Computed values

formula  space group  system  expt.  theory  remark  formation energy [eV/atom]
ordered TaMo0.5W0.5S4  -  nanosheet  -  PET-OMAD-S (machine-learned potential)  -  -1.04
Cd2HgSSe2  No. 44  -  -  r²SCAN  doubtful: it includes the strain energy of another functional's geometry  -0.57
Pb3ZrHf2O9  Cm  -  -  GGA-PBEsol  -  -2.56
ordered Ta0.5Nb0.5Al3  No. 12  -  -  GGA-PBE  -  -0.37
Ag3CuIn4S8  No. 6  -  -  GGA-PBE  doubtful: it includes the strain energy of another functional's geometry  -0.40
BiGaInSb  No. 160  -  -  PET-OMat-S (machine-learned potential)  -  -0.01
MgO3Sn2  No. 67  nanosheet, 1 ML  -  SevenNet-0 (machine-learned potential)  doubtful: it includes the strain energy of another functional's geometry  -1.63
Y2TaNbO8  P-1  -  -  SevenNet-0+D3(BJ) (machine-learned potential)  -  -3.17
ordered Al0.25In0.75P0.5As0.25Sb0.25  No. 6  -  -  revTPSS  -  -0.14
AgAl2Co  No. 123  -  -  DFT-LDA  doubtful: it includes the strain energy of another functional's geometry  -0.38
spinel Ga2MgO4  -  -  -  DFT-LDA  -  -2.50
K4PbI6  Pbam  -  -  GGA-PBEsol  -  -1.39
InGaSTe  Pmn21  -  -  DFT-LDA  doubtful: it includes the strain energy of another functional's geometry  -0.42
CN3Ta2W2  No. 42  -  -  PET-MAD-S 1.6 (machine-learned potential)  -  -0.74
Ge3Hf3N8  No. 44  -  -  r²SCAN  doubtful  -0.80
AsI3  No. 148  -  formation enthalpy = -57.32 kJ/mol (298 K)  DFT-LDA  doubtful: it includes the strain energy of another functional's geometry  -0.58
Ni3Sn4  No. 12  -  formation enthalpy = -168 kJ/mol (298 K)  GGA-PBEsol  -  -0.30
WMoO6  Pm  -  -  GGA-PBE  doubtful: it includes the strain energy of another functional's geometry  -1.98
vacancy-ordered double perovskite Cl6Cs2Hf  -  -  -  GGA-PBEsol  -  -2.10
ordered Sn0.75Ge0.25Te0.5Se0.5  No. 8  -  -  GGA-PBE  doubtful: it includes the strain energy of another functional's geometry  -0.27
Al3Rh  No. 221  -  -  WC  doubtful: it includes the strain energy of another functional's geometry  -0.49
Mn3FePt5Ni7  P2  -  -  GGA-PBEsol  -  -0.19
MoSi2-type PdTi2  No. 139  -  -  AM05  doubtful: it includes the strain energy of another functional's geometry  -0.46
ordered Bi4Te1.5Se1.5  No. 12  -  -  GGA-PBE  -  -0.22